First-principles data

| Crystal | Symmetry | Case | Functional | Surface energy σ [J m-2] |
|---|---|---|---|---|
| SiCO4 | I-4 | (100) surface | r2SCAN+rVV10 | 1.2 |
| hexagonal LiGa₃SnP₄(112̄0) surface | P6₃mc | - | r2SCAN+rVV10 | 1.1 |